First-principles data

In–P bond cleavage in In(OH)₂(H₂O)-PH₂ (a cluster model of InP) by HF in aqueous solution, 1 further explicit water, etchant at 1 mol/L, an alternative to the lowest path found, a path on which the metal first binds the new group by PBE0-D3(BJ)/SMD//B3LYP-D4 (remark: this method missed its lab check; the metal has fewer neighbors than in many solids, so may react far more easily than its film; the metal may hold too few waters; ωB97M-V's barriers on metals are below measured ones) → ΔG‡ at 25 °C (maximum rise in G from the reactants or any prior minimum) 83.4 kJ/mol
aqueous-phase Si–H bond scission by H2O with NH₃ assistance in the Si model cluster Si(SiH₃)(OH)₂-H, microsolvated by 3 extra waters, 1 mol/L etchant, associative route by PBE0-D3(BJ)/SMD//B3LYP-D4 (remark: this method missed its lab check) → ΔG‡ at 25 °C (maximum rise in G from the reactants or any prior minimum) 57.5 kJ/mol, log10 of the Eyring rate constant per bond (s⁻¹) at 25 °C and 1 M etchant 2.7
Zr–O bond cleavage in Zr(OH)F₂-OZr(OH)₃ (a cluster model of ZrO₂) by H₃PO₄ in aqueous solution, 3 further explicit waters, etchant at 1 mol/L, a second alternative to the lowest path found, a path on which the metal first binds the new group by PBE0-D3(BJ)/SMD//B3LYP-D4 (remark: this method missed its lab check; the metal has fewer neighbors than in many solids, so may react far more easily than its film; the metal may hold too few waters; ωB97M-V's barriers on metals are below measured ones; forms with a further bridge, which can be much lower, were left out) → ΔG‡ at 25 °C (maximum rise in G from the reactants or any prior minimum) 54.4 kJ/mol
the aqueous cleavage of the Ge-O bond of Ge(OH)-OGeOH (a cluster model of GeO) by acid hydrolysis with H3O⁺, 3 further explicit waters, etchant at 1 mol/L, a second alternative to the lowest path found, associative path by ωB97M-V/C-PCM//B3LYP-D4 (remark: this method missed its lab check) → ΔG‡ at 25 °C (maximum rise in G from the reactants or any prior minimum) 33.9 kJ/mol
aqueous cleavage of the Si-O bond of Si(OH)2F-OH by F⁻ with NH4⁺, 3 additional explicit water molecules, 1 M preassociated etchant, alternative associative pathway, not the lowest path found by r²SCAN-D4/SMD//B3LYP-D4 (remark: this method missed its lab check) → ΔG‡ at 25 °C (maximum rise in G from the reactants or any prior minimum) 50.6 kJ/mol
water attack facilitated by NH₃(aq) on the SiN_x model cluster SiH(OH)₂-NHSiH₃ with rupture of the Si–N bond, microsolvated by 3 extra waters, 1 mol/L etchant, associative route by ωB97M-V/SMD//B3LYP-D4 (remark: this method missed its lab check; ωB97M-V's Si-N barriers are far below those from measured etch rates) → ΔG‡ at 25 °C (maximum rise in G from the reactants or any prior minimum) 57.9 kJ/mol, log10 of the Eyring rate constant per bond (s⁻¹) at 25 °C and 1 M etchant 2.6, base-10 logarithm of the second-order rate constant per bond in L/(mol·s) from the Eyring equation at 25 °C and infinite dilution 2.6
aqueous cleavage of the Si-O bond of SiH(SiH3)2-OH (a cluster model of silicon) by OH⁻, microsolvated by 3 extra waters, 1 mol/L etchant, associative route by ωB97M-V/SMD//B3LYP-D4 (remark: this method missed its lab check) → ΔG‡ at 25 °C (maximum rise in G from the reactants or any prior minimum) 48.4 kJ/mol, log10 of the Eyring rate constant per bond (s⁻¹) at 25 °C and 1 M etchant 4.3, base-10 logarithm of the second-order rate constant per bond in L/(mol·s) from the Eyring equation at 25 °C and infinite dilution 6.7
aqueous reaction in which H₂SO₅ oxidizes the silicon–silicon bond of SiH(OH)-Si on an edge of the hydrogen-capped ten-silicon cage representing the silicon (100) face, 3 further explicit waters, etchant at 1 mol/L, its parts already together, a second alternative to the lowest path found, multistep oxidation by LC-ωPBE-D3(BJ)/SMD//B3LYP-D4 (remark: this method missed its lab check) → ΔG‡ at 25 °C (maximum rise in G from the reactants or any prior minimum) 125.7 kJ/mol
H₂O₂ oxidation of the Si-Si bond in SiH₃-SiH₃, a cluster model of silicon, in water, microsolvated by 2 additional H2O, etchant at 1 M, multistep oxidative route, not the lowest identified by LC-ωPBE-D3(BJ)/SMD//B3LYP-D4 (remark: this method missed its lab check; a structure keeps a stray imaginary mode) → ΔG‡ at 25 °C (maximum rise in G from the reactants or any prior minimum) 134.3 kJ/mol
aqueous oxidation of the Si-H bond of SiH(CH3)2-H (a cluster model of hydrogen-rich SiC or SiCO) by H2O2, one-step oxidation, [etchant] = 1 M, 3 extra explicit H2O by ωB97M-V/C-PCM//B3LYP-D4 (remark: this method missed its lab check) → ΔG‡ at 25 °C (maximum rise in G from the reactants or any prior minimum) 151.3 kJ/mol, log10 of the Eyring rate constant per bond (s⁻¹) at 25 °C and 1 M etchant -13.7
the aqueous oxidation of the Si-P bond of Si(OH)3-PH2 (a cluster model of phosphorus-doped silicon) by peracetic acid, 3 further explicit waters, etchant at 1 mol/L, an alternative to the lowest path found, multistep oxidation by ωB97M-V/C-PCM//B3LYP-D4 (remark: this method missed its lab check) → ΔG‡ at 25 °C (maximum rise in G from the reactants or any prior minimum) 90.9 kJ/mol
Ge–H bond scission by NH₂O⁻(aq) in the Ge(GeH₃)₃-H cluster model of germanium, adduct-free direct pathway, 1 M etchant, 3 added explicit waters by ωB97M-V/C-PCM//B3LYP-D4 (remark: this method missed its lab check; ωB97M-V's barriers for Ge and SiGe are far above those from measured etch rates) → ΔG‡ at 25 °C (maximum rise in G from the reactants or any prior minimum) 124.0 kJ/mol, log10 of the Eyring rate constant per bond (s⁻¹) at 25 °C and 1 M etchant -8.9
aqueous cleavage of the Si-H bond of SiH-H on an edge of a ten-atom cage cut from silicon and capped with H, as on a (100) face (a cluster model of silicon) by F⁻ with NH4⁺, explicit solvation by 3 extra waters, 1 molar etchant in preassociated form, direct channel, not via an adduct by PBE0-D3(BJ)/SMD//B3LYP-D4 (remark: this method missed its lab check; a lower path may exist) → ΔG‡ at 25 °C (maximum rise in G from the reactants or any prior minimum) 92.2 kJ/mol, log10 of the Eyring rate constant per bond (s⁻¹) at 25 °C and 1 M preassociated etchant -3.4
hydrolytic cleavage of the silicon–oxygen bond of the SiO₂ model compound Si(OH)F₂-OSiH₃ by H2O in an aqueous medium, no explicit water beyond the model, etchant concentration 1 mol·L⁻¹, associative mechanism by ωB97M-V/SMD//B3LYP-D4 (remark: this method missed its lab check) → ΔG‡ at 25 °C (maximum rise in G from the reactants or any prior minimum) 120.7 kJ/mol, log10(k_Eyring/s⁻¹) per bond at 25 °C in pure water -8.4
the aqueous oxidation of the Si-Ge bond of SiH2(GeH3)-GeH3 (a cluster model of SiGe) by HO2⁻, 1 further explicit water, etchant at 1 mol/L, multistep oxidation by ωB97M-V/C-PCM//B3LYP-D4 (remark: this method missed its lab check; with so few waters the barrier may be far off; ωB97M-V's barriers for Ge and SiGe are far above those from measured etch rates) → ΔG‡ at 25 °C (maximum rise in G from the reactants or any prior minimum) 36.5 kJ/mol, log10 of the Eyring rate constant per bond (s⁻¹) at 25 °C and 1 M etchant 6.4
Si-N cleavage reaction in the SiN_x wet etch by aqueous HF (model cluster Si(NH₂)₃-NH₂), 4 extra explicit H2O, [etchant] = 1 M, associative alternative to the lowest pathway found by PBE0-D3(BJ)/SMD//B3LYP-D4 (remark: this method missed its lab check; ωB97M-V's Si-N barriers are far below those from measured etch rates) → ΔG‡ at 25 °C (maximum rise in G from the reactants or any prior minimum) 32.9 kJ/mol